Calculated properties

r²SCAN+rVV10 gives Rb2Ag2SnTe4 (space group Fmm2) a volume of 33.2 Å³/atom. DFT-r2SCAN predicts that Cu2CdSiSe4 (space group I-42m) has a volume of 22.4 Å³/atom. DFT-HSE06 gives LiPbInO4 (space group Imma) a volume of 13.5 Å³/atom. DFT-PBEsol gives HfPdCuIn (space group F-43m) a volume of 16.5 Å³/atom. DFT-r2SCAN gives scheelite-type sodium pertechnetate a volume of 13.6 Å³/atom. DFT-r2SCAN predicts that LaFe2Ge2 (space group I4/mmm) has a volume of 18.3 Å³/atom. DFT-r2SCAN predicts that PbTi2O6 (space group Pbcn) has a volume of 11.2 Å³/atom. DFT-r2SCAN gives BaP2 (space group P2_1/c) a volume of 27.2 Å³/atom.